According to PET-MAD-S 1.6 (machine-learned potential), aluminum vanadate (space group #12) (remark: without LO-TO splitting) has a highest phonon wavenumber at q = 0 (without LO–TO splitting) of 949 cm-1.
At the PET-OMat-S (machine-learned potential) level, Ni₈Co₄Mn (space group #12) (remark: without LO-TO splitting) shows a highest phonon wavenumber at q = 0 (without LO–TO splitting) of 281 cm-1.
According to PET-OMAD-S (machine-learned potential), Rh₃Ir₂ (space group #11) (remark: without LO-TO splitting) has a highest phonon wavenumber at q = 0 (without LO–TO splitting) of 225 cm-1.
According to PET-OMAD-S (machine-learned potential), TiMoAlC (space group P63mc) (remark: without LO-TO splitting) has a highest phonon wavenumber at q = 0 (without LO–TO splitting) of 681 cm-1.